First-principles data

Q: What does r²SCAN+rVV10 give for a free-standing (111) film of 4 cation layers cut from brookite (Pbca) TiO2 (indexed on a 9.2 × 5.4 × 5.1 Å cell, with 7 H2O taken up on each face per 74 Å² cell) (remark: not checked against measurements)?
A: The mean QTAIM charge of the cations in cation plane 1 from the surface (top and bottom averaged) is 2.34 e and the mean QTAIM charge of the cations in cation plane 2 from the surface (top and bottom averaged) is 2.35 e.

Q: What does r²SCAN give for a silicon vacancy close to the Si(111)/SiO2 interface (4.7 Å on the Si side of interface 2, site bonded to 4 Si atoms) (remark: one site in one model; the same calculation in HSE06 missed its lab check)?
A: The U_eff = E(q+1) + E(q−1) − 2E(q) at q = 0 is 0.85 eV and the U_eff = E(q+1) + E(q−1) − 2E(q) at q = -1 is 0.49 eV.

Q: What does PBEsol on rescaled r²SCAN geometries give for a single S atom inserted into amorphous TaN (averaged over models, preferred site half filled, in equilibrium with ³S2 as an ideal gas) (remark: not checked against measurements; the glass itself settled at a site, which makes this unsure; a most stable site has a host atom moved to another place, and a lower one may have been missed; a cell of the glass isn't fully settled; a learned potential made the glass)?
A: The log10 of the gas pressure in bar at 25 °C is -64.8, the log10 of the gas pressure in bar at 100 °C is -49.7 and the log10 of the gas pressure in bar at 400 °C is -23.2.

Task: estimate the HSE06 on r²SCAN+rVV10 geometries result for layered hexagonal GaN doped with 33.3 cat% Gd, held flat (pinned to the wurtzite polymorph's (0001) surface mesh, biaxial in-plane strain of +3%, cation disorder from a single Ga32Gd16N48 SQS) (remark: this method missed its lab check; 4f levels left out).
Answer: computed band-gap energy (counting any defect levels) 2.25 eV

Task: estimate the r²SCAN ΔSCF on r²SCAN+rVV10 geometries result for a C atom (bonded to H, 2 C and Ru; C-C 1.50 Å, C-Ru 2.16 Å) of intact adsorbed RuCp2 on bare Ir(111) (coverage 0.98 per nm²) (remark: not checked against measurements; partly dissociated, with a bond stretched by over 18%; at best metastable, as a reacted form is lower).
Answer: vacuum-referenced C 1s binding-energy shift (work function of the adsorbate-free surface added) vs. C bonded to H, 2 C and Ru in gas-phase bis(cyclopentadienyl)ruthenium -1.03 eV, initial-state part of the C 1s shift (relative to C bonded to H, 2 C and Ru in gaseous RuCp2, after adding the adsorbate-free surface's work function) 1.54 eV and final-state (screening) part of the C 1s shift (relative to C bonded to H, 2 C and Ru in gaseous RuCp2, after adding the adsorbate-free surface's work function) -2.57 eV

Task: estimate the HSE06 on r²SCAN geometries result for an O atom (bonded to 3 In and 1 Zn; 2.49 Å from the defect) at an O vacancy (charge +2; the missing O was bonded to 3 In; nearest metals In at 2.3 Å, In at 2.4 Å, In at 2.5 Å, Zn at 3.2 Å and In at 3.4 Å) in In-Ga-Zn oxide (amorphous, 2:1:2 metal atomic ratio) (remark: such values missed their lab check; a learned potential made the glass; includes a lasting rearrangement of the glass).
Answer: ¹⁷O NMR quadrupolar coupling parameter C_Q 2.37 MHz

Q: What does rev-vdW-DF2//r²SCAN+rVV10 give for the etch step *OH + *OH → *O + H2O(g) (H2O forming from OH and a neighbouring OH; once the site has reacted with 2 HBr) on bare IrO2(110) (1.20 nm² cell) (remark: not checked against measurements; the initial surface may have a lower form)?
A: The surface reaction energy before product desorption is 1.37 eV.

Task: estimate the LAK on r²SCAN geometries result for an H atom (of a hydroxyl; nearest O at 0.971 and 2.17 Å; its O has Ga at 1.87 Å (which has 4 O), Zn at 2.16 Å (5 O)) at interstitial H (charge -1; as a hydroxyl; nearest metals Ga at 2.3 Å, Zn at 2.6 Å, Zn at 2.7 Å, Ga at 2.7 Å and Ga at 3.4 Å) in amorphous Ga-Zn mixed oxide with a molar Ga-to-Zn ratio of 1:5 (remark: such values missed their lab check, which had only other elements; a learned potential made the glass; metals trap two of the electrons, and in HSE06 such forms are almost never as stable as charge +1).
Answer: ²H quadrupole coupling constant C_Q 0.283 MHz and ηQ 0.05